Simulation summary

Calculations on the gas-phase dissociative ionization e⁻ + Hf(OMe)4(NCMe) → Hf(OMe)4 + MeCN⁺ + 2 e⁻ (NCMe: acetonitrile) with r2SCAN-D4//ωB97X-D3(BJ) (remark: not checked against measurements) yield a thermochemical threshold energy at 0 K of 12.00 eV.

Calculations on IrCl adsorbed on Ir(111) already carrying 16.5 Si adatoms per square nanometre (1.03 nm² cell) with RPBE//rev-vdW-DF2 (remark: the same calculation in rev-vdW-DF2 missed its lab check on clean surfaces; the surface itself rearranges; the layer rearranges into a lower form than its reference; an adsorbed state may be short-lived; the layer is metastable) yield a formation energy (against Ir(s), HCl(g) and H2(g)) of -1.71 eV and a change in adsorption energy from the clean surface (positive if weaker) of -1.81 eV.